Calculated properties

Within scalar-relativistic CCSD(T), an isolated system of one neutral sulfur atom and one neutral iron atom (lowest-energy electronic solution found, head-on encounter, energy as ECM) (remark: not checked against measurements) is found to have a distance of closest approach (at 1000 eV) of 0.4679 Å and a distance of closest approach (at 3000 eV) of 0.3117 Å.

Within scalar-relativistic r2SCAN, an isolated system of one neutral strontium atom and one neutral osmium atom (lowest-energy electronic solution found, head-on encounter, energy as ECM) (remark: not checked against measurements) is found to have a distance of closest approach (at 300 eV) of 0.942 Å, a distance of closest approach (at 1000 eV) of 0.703 Å and a distance of closest approach (at 3000 eV) of 0.517 Å.

Within scalar-relativistic LDA, an isolated system of one neutral germanium atom and one neutral zirconium atom (lowest-energy electronic solution found, head-on encounter, energy as ECM) (remark: not checked against measurements) is found to have a distance of closest approach (at 1000 eV) of 0.614 Å and a distance of closest approach (at 3000 eV) of 0.4348 Å.

Within scalar-relativistic MP2, an isolated system of one neutral lithium atom and one neutral fluorine atom (lowest-energy electronic solution found, head-on encounter, energy as ECM) (remark: not checked against measurements) is found to have a distance of closest approach (at 1 eV) of 1.020 Å, a distance of closest approach (at 3 eV) of 0.979 Å, a distance of closest approach (at 10 eV) of 0.878 Å, a distance of closest approach (at 30 eV) of 0.719 Å, a distance of closest approach (at 100 eV) of 0.4595 Å and a distance of closest approach (at 300 eV) of 0.2936 Å.

an isolated system of one neutral magnesium atom and one neutral iodine atom (lowest-energy electronic solution found, head-on encounter, energy as ECM) was studied in scalar-relativistic PBE0 (remark: not checked against measurements), where its distance of closest approach (at 1 eV) equals 1.953 Å, its distance of closest approach (at 3 eV) equals 1.848 Å, its distance of closest approach (at 10 eV) equals 1.634 Å, its distance of closest approach (at 30 eV) equals 1.353 Å, its distance of closest approach (at 100 eV) equals 1.027 Å and its distance of closest approach (at 300 eV) equals 0.782 Å.

Within scalar-relativistic LDA, an isolated system of one neutral arsenic atom and one neutral ruthenium atom (lowest-energy electronic solution found, head-on encounter, energy as ECM) (remark: not checked against measurements) is found to have a distance of closest approach (at 1000 eV) of 0.624 Å and a distance of closest approach (at 3000 eV) of 0.4523 Å.

an isolated system of one neutral selenium atom and one neutral barium atom (lowest-energy electronic solution found, head-on encounter, energy as ECM) was studied in scalar-relativistic CCSD(T) (remark: not checked against measurements), where its distance of closest approach (at 1 eV) equals 2.058 Å, its distance of closest approach (at 3 eV) equals 1.974 Å, its distance of closest approach (at 10 eV) equals 1.789 Å, its distance of closest approach (at 30 eV) equals 1.536 Å, its distance of closest approach (at 100 eV) equals 1.223 Å and its distance of closest approach (at 300 eV) equals 0.939 Å.

an isolated system of one neutral chromium atom and one neutral strontium atom (lowest-energy electronic solution found, head-on encounter, energy as ECM) was studied in scalar-relativistic ωB97M-V (remark: not checked against measurements), where its distance of closest approach (at 1000 eV) equals 0.575 Å and its distance of closest approach (at 3000 eV) equals 0.3959 Å.

an isolated system of one neutral sodium atom and one neutral aluminum atom (lowest-energy electronic solution found, head-on encounter, energy as ECM) was studied in scalar-relativistic Hartree-Fock (remark: not checked against measurements), where its distance of closest approach (at 1000 eV) equals 0.3452 Å and its distance of closest approach (at 3000 eV) equals 0.2111 Å.

an isolated system of one neutral yttrium atom and one neutral lead atom (lowest-energy electronic solution found, head-on encounter, energy as ECM) was studied in scalar-relativistic r2SCAN (remark: not checked against measurements), where its distance of closest approach (at 300 eV) equals 0.990 Å, its distance of closest approach (at 1000 eV) equals 0.737 Å and its distance of closest approach (at 3000 eV) equals 0.535 Å.

Within scalar-relativistic LDA, an isolated system of one neutral iridium atom and one neutral lead atom (lowest-energy electronic solution found, head-on encounter, energy as ECM) (remark: not checked against measurements; lacks spin-orbit coupling, which matters here) is found to have a distance of closest approach (at 1 eV) of 1.906 Å, a distance of closest approach (at 3 eV) of 1.856 Å, a distance of closest approach (at 10 eV) of 1.730 Å, a distance of closest approach (at 30 eV) of 1.545 Å and a distance of closest approach (at 100 eV) of 1.292 Å.

an isolated system of one neutral beryllium atom and one neutral ruthenium atom (lowest-energy electronic solution found, head-on encounter, energy as ECM) was studied in scalar-relativistic r2SCAN (remark: not checked against measurements), where its distance of closest approach (at 1 eV) equals 1.466 Å, its distance of closest approach (at 3 eV) equals 1.377 Å, its distance of closest approach (at 10 eV) equals 1.196 Å, its distance of closest approach (at 30 eV) equals 0.986 Å, its distance of closest approach (at 100 eV) equals 0.751 Å and its distance of closest approach (at 300 eV) equals 0.542 Å.

Within scalar-relativistic MP2, an isolated system of one neutral chlorine atom and one neutral argon atom (lowest-energy electronic solution found, head-on encounter, energy as ECM) (remark: not checked against measurements) is found to have a distance of closest approach (at 1 eV) of 2.217 Å, a distance of closest approach (at 3 eV) of 1.924 Å, a distance of closest approach (at 10 eV) of 1.582 Å, a distance of closest approach (at 30 eV) of 1.253 Å, a distance of closest approach (at 100 eV) of 0.966 Å and a distance of closest approach (at 300 eV) of 0.701 Å.

an isolated system of one neutral potassium atom and one neutral xenon atom (lowest-energy electronic solution found, head-on encounter, energy as ECM) was studied in scalar-relativistic LDA (remark: not checked against measurements), where its distance of closest approach (at 1000 eV) equals 0.605 Å and its distance of closest approach (at 3000 eV) equals 0.4121 Å.

Within scalar-relativistic CCSD(T), an isolated pair of neutral In and Au atoms (lowest electronic state found, head-on collision, by centre-of-mass energy) (remark: not checked against measurements) is found to have a distance of closest approach (at 1 eV) of 1.984 Å, a distance of closest approach (at 3 eV) of 1.906 Å, a distance of closest approach (at 10 eV) of 1.746 Å, a distance of closest approach (at 30 eV) of 1.539 Å, a distance of closest approach (at 100 eV) of 1.272 Å and a distance of closest approach (at 300 eV) of 1.014 Å.

an isolated system of one neutral nickel atom and one neutral germanium atom (lowest-energy electronic solution found, head-on encounter, energy as ECM) was studied in scalar-relativistic Hartree-Fock (remark: not checked against measurements), where its distance of closest approach (at 1000 eV) equals 0.554 Å and its distance of closest approach (at 3000 eV) equals 0.3892 Å.

Within scalar-relativistic CCSD(T), an isolated pair of neutral Zn and Xe atoms (lowest electronic state found, head-on collision, by centre-of-mass energy) (remark: not checked against measurements) is found to have a distance of closest approach (at 1 eV) of 2.608 Å, a distance of closest approach (at 3 eV) of 2.183 Å, a distance of closest approach (at 10 eV) of 1.771 Å, a distance of closest approach (at 30 eV) of 1.448 Å, a distance of closest approach (at 100 eV) of 1.134 Å and a distance of closest approach (at 300 eV) of 0.892 Å.

an isolated system of one neutral krypton atom and one neutral osmium atom (lowest-energy electronic solution found, head-on encounter, energy as ECM) was studied in scalar-relativistic MP2 (remark: not checked against measurements; lacks spin-orbit coupling, which matters here), where its distance of closest approach (at 1 eV) equals 2.372 Å, its distance of closest approach (at 10 eV) equals 1.722 Å, its distance of closest approach (at 30 eV) equals 1.460 Å and its distance of closest approach (at 100 eV) equals 1.180 Å.

Within scalar-relativistic MP2, an isolated system of two neutral xenon atoms (lowest-energy electronic solution found, head-on encounter, energy as ECM) (remark: the same calculation in r2SCAN missed its lab check on noble gases' repulsion below 80 eV) is found to have a distance of closest approach (at 1 eV) of 2.984 Å, a distance of closest approach (at 3 eV) of 2.629 Å, a distance of closest approach (at 10 eV) of 2.205 Å, a distance of closest approach (at 30 eV) of 1.801 Å, a distance of closest approach (at 100 eV) of 1.377 Å and a distance of closest approach (at 300 eV) of 1.048 Å.

Within scalar-relativistic MP2, an isolated system of one neutral lead atom and one neutral bismuth atom (lowest-energy electronic solution found, head-on encounter, energy as ECM) (remark: not checked against measurements) is found to have a distance of closest approach (at 300 eV) of 1.094 Å.

an isolated pair of neutral N and Lu atoms (lowest electronic state found, head-on collision, by centre-of-mass energy) was studied in scalar-relativistic ωB97M-V (remark: not checked against measurements), where its distance of closest approach (at 1 eV) equals 1.416 Å, its distance of closest approach (at 3 eV) equals 1.355 Å, its distance of closest approach (at 10 eV) equals 1.224 Å, its distance of closest approach (at 30 eV) equals 1.052 Å, its distance of closest approach (at 100 eV) equals 0.844 Å and its distance of closest approach (at 300 eV) equals 0.654 Å.

Within scalar-relativistic CCSD(T), an isolated system of one neutral carbon atom and one neutral zinc atom (lowest-energy electronic solution found, head-on encounter, energy as ECM) (remark: not checked against measurements) is found to have a distance of closest approach (at 1 eV) of 1.533 Å, a distance of closest approach (at 3 eV) of 1.413 Å, a distance of closest approach (at 10 eV) of 1.212 Å, a distance of closest approach (at 30 eV) of 0.984 Å, a distance of closest approach (at 100 eV) of 0.726 Å and a distance of closest approach (at 300 eV) of 0.535 Å.

an isolated system of one neutral nickel atom and one neutral osmium atom (lowest-energy electronic solution found, head-on encounter, energy as ECM) was studied in scalar-relativistic Hartree-Fock (remark: not checked against measurements), where its distance of closest approach (at 300 eV) equals 0.859 Å, its distance of closest approach (at 1000 eV) equals 0.650 Å and its distance of closest approach (at 3000 eV) equals 0.4755 Å.

Within scalar-relativistic LDA, an isolated system of one neutral magnesium atom and one neutral tellurium atom (lowest-energy electronic solution found, head-on encounter, energy as ECM) (remark: not checked against measurements) is found to have a distance of closest approach (at 1 eV) of 1.881 Å, a distance of closest approach (at 3 eV) of 1.779 Å, a distance of closest approach (at 10 eV) of 1.571 Å, a distance of closest approach (at 30 eV) of 1.303 Å, a distance of closest approach (at 100 eV) of 1.008 Å and a distance of closest approach (at 300 eV) of 0.774 Å.

an isolated system of one neutral cobalt atom and one neutral bismuth atom (lowest-energy electronic solution found, head-on encounter, energy as ECM) was studied in scalar-relativistic r2SCAN (remark: not checked against measurements), where its distance of closest approach (at 1000 eV) equals 0.667 Å and its distance of closest approach (at 3000 eV) equals 0.4888 Å.

an isolated system of one neutral iodine atom and one neutral xenon atom (lowest-energy electronic solution found, head-on encounter, energy as ECM) was studied in scalar-relativistic ωB97M-V (remark: not checked against measurements), where its distance of closest approach (at 1000 eV) equals 0.754 Å and its distance of closest approach (at 3000 eV) equals 0.538 Å.

Within scalar-relativistic CCSD(T), an isolated system of one neutral yttrium atom and one neutral lutetium atom (lowest-energy electronic solution found, head-on encounter, energy as ECM) (remark: not checked against measurements) is found to have a distance of closest approach (at 1000 eV) of 0.690 Å.

an isolated pair of neutral Se and Zr atoms (lowest electronic state found, head-on collision, by centre-of-mass energy) was studied in scalar-relativistic LDA (remark: not checked against measurements), where its distance of closest approach (at 1 eV) equals 1.733 Å, its distance of closest approach (at 3 eV) equals 1.688 Å, its distance of closest approach (at 10 eV) equals 1.574 Å, its distance of closest approach (at 30 eV) equals 1.390 Å, its distance of closest approach (at 100 eV) equals 1.118 Å and its distance of closest approach (at 300 eV) equals 0.861 Å.

an isolated pair of neutral As and Ta atoms (lowest electronic state found, head-on collision, by centre-of-mass energy) was studied in scalar-relativistic PBE0 (remark: not checked against measurements; lacks spin-orbit coupling, which matters here), where its distance of closest approach (at 1 eV) equals 1.799 Å, its distance of closest approach (at 3 eV) equals 1.737 Å, its distance of closest approach (at 10 eV) equals 1.604 Å, its distance of closest approach (at 30 eV) equals 1.401 Å and its distance of closest approach (at 100 eV) equals 1.135 Å.

Within scalar-relativistic CCSD(T), an isolated system of one neutral sulfur atom and one neutral selenium atom (lowest-energy electronic solution found, head-on encounter, energy as ECM) (remark: not checked against measurements) is found to have a distance of closest approach (at 1 eV) of 1.616 Å, a distance of closest approach (at 3 eV) of 1.559 Å, a distance of closest approach (at 10 eV) of 1.434 Å, a distance of closest approach (at 30 eV) of 1.253 Å, a distance of closest approach (at 100 eV) of 0.991 Å and a distance of closest approach (at 300 eV) of 0.734 Å.

Within scalar-relativistic MP2, an isolated system of one neutral zinc atom and one neutral technetium atom (lowest-energy electronic solution found, head-on encounter, energy as ECM) (remark: not checked against measurements) is found to have a distance of closest approach (at 1000 eV) of 0.610 Å and a distance of closest approach (at 3000 eV) of 0.4357 Å.

an isolated system of one neutral titanium atom and one neutral cesium atom (lowest-energy electronic solution found, head-on encounter, energy as ECM) was studied in scalar-relativistic PBE0 (remark: not checked against measurements), where its distance of closest approach (at 1 eV) equals 2.315 Å, its distance of closest approach (at 3 eV) equals 2.067 Å, its distance of closest approach (at 10 eV) equals 1.768 Å, its distance of closest approach (at 30 eV) equals 1.477 Å, its distance of closest approach (at 100 eV) equals 1.152 Å and its distance of closest approach (at 300 eV) equals 0.877 Å.